First-principles data

A (112)-oriented surface of Ag3InP2O8 in C2/m (top layer O, then O, O and O) was studied in r²SCAN, where its outward relaxation of surface O atoms relative to the slab center equals -0.17 Å.
Within r²SCAN, the (001) surface of YbNi2Ge2 in I4/mmm (ending in half a plane of Yb over Ge) is found to have an outward relaxation of surface Yb atoms relative to the slab center of -0.38 Å.
Within r2SCAN+rVV10, a (001)-oriented surface of leiteite (zinc metaarsenite) (top layer O, then As2O) is found to have an outward relaxation of surface O atoms relative to the slab center of -0.03 Å.
Within r2SCAN+U, a (100)-oriented surface of SrMo3O14P2 in P21/m (top layer Sr, then O) is found to have an outward relaxation of surface Sr atoms relative to the slab center of -0.54 Å.
A (110)-oriented surface of Be5Pd in F-43m (top layer a half layer of Be, then PdBe3) was studied in r²SCAN, where its outward relaxation of surface Be atoms relative to the slab center equals -0.15 Å.
Within r2SCAN+U, a (100)-oriented surface of MoO5S in P-1 (top layer S, then O) is found to have an outward relaxation of surface S atoms relative to the slab center of 0.03 Å.
A (010)-oriented surface of Sc2SiS in Cmcm (top layer S, then Sc) was studied in r²SCAN, where its outward relaxation of surface S atoms relative to the slab center equals 0.08 Å.
A (20-1)-oriented surface of theta-aluminum oxide (top layer Al, then O) was studied in r²SCAN, where its outward relaxation of surface Al atoms relative to the slab center equals -0.63 Å.
The (100) surface of La5Ge2C2 in Pbam (ending in La over La and GeC) was studied in r²SCAN, where its outward relaxation of surface La atoms relative to the slab center equals -0.11 Å.
Within r²SCAN, a (021)-oriented surface of Rh5RuY6 in Cmmm (top layer a half layer of Rh, then Y, Rh, Y, Rh, Y and Ru) is found to have an outward relaxation of surface Rh atoms relative to the slab center of -0.52 Å.
Within r2SCAN+rVV10, the (01-12) surface of Ag2PtF6 in R-3 (ending in F over Ag) is found to have an outward relaxation of surface F atoms relative to the slab center of -0.03 Å.
A (101)-oriented surface of Al2Zn2La in I4/mmm (top layer a half layer of La, then Al) was studied in r²SCAN, where its outward relaxation of surface La atoms relative to the slab center equals -0.17 Å.
Within r²SCAN, a (100)-oriented surface of barium metaniobate (BaNb2O6) in Pbam (top layer O, then O and O) is found to have an outward relaxation of surface O atoms relative to the slab center of -0.08 Å.
Within r2SCAN+U, the (010) surface of NiVO3 in P-1 (ending in O over Ni) is found to have an outward relaxation of surface O atoms relative to the slab center of 0.04 Å.
A (100)-oriented surface of scottyite (Cu2BaSi2O7) (top layer O, then a half layer of Ba2Si4, 2 O and 2 O) was studied in r²SCAN, where its outward relaxation of surface O atoms relative to the slab center equals -1.64 Å.
Within r²SCAN, a (102)-oriented surface of GaCaLiN2 in P21/c (top layer LiGa, then N) is found to have an outward relaxation of surface Ga atoms relative to the slab center of -0.33 Å and an outward relaxation of surface Li atoms relative to the slab center of 0.03 Å.
Within r²SCAN, a (110)-oriented surface of half-Heusler BiNiY in F-43m (top layer BiNiY, then BiNiY) is found to have an outward relaxation of surface Y atoms relative to the slab center of -0.08 Å, an outward relaxation of surface Ni atoms relative to the slab center of -0.22 Å and an outward relaxation of surface Bi atoms relative to the slab center of 0.17 Å.
A (31-1)-oriented surface of MoLaBa2O6 in C2/m (top layer O, then O and O) was studied in r2SCAN+U, where its outward relaxation of surface O atoms relative to the slab center equals -0.43 Å.
A (001)-oriented surface of Zn3Ca2Si in Fmmm (top layer a half layer of Ca, then 2 Zn) was studied in r²SCAN, where its outward relaxation of surface Ca atoms relative to the slab center equals -0.47 Å.
A (100)-oriented surface of CsSbClF3 in I-42m (top layer a half layer of F, then a half layer of F and Sb2Cl) was studied in r²SCAN, where its outward relaxation of surface F atoms relative to the slab center equals 0.03 Å.
The (20-1) surface of RbSb2 in C2/m (ending in Rb over Sb) was studied in r2SCAN+rVV10, where its outward relaxation of surface Rb atoms relative to the slab center equals -0.37 Å.
Within r²SCAN, a (001)-oriented surface of ScBa2O4 in I4/mmm (top layer O, then Ba) is found to have an outward relaxation of surface O atoms relative to the slab center of -0.02 Å.
A (023)-oriented surface of alpha-PbO2-type tin dioxide in Pbcn (top layer Sn0.25O0.5 (out of SnO2), then Sn0.75O1.5 (out of SnO2) and SnO2) was studied in r²SCAN, where its outward relaxation of surface Sn atoms relative to the slab center equals -0.35 Å.
A (010)-oriented surface of Zn5Te4S in Imm2 (top layer Zn, then Te, Te, Zn and ZnS) was studied in r2SCAN+rVV10, where its outward relaxation of surface Zn atoms relative to the slab center equals -0.53 Å.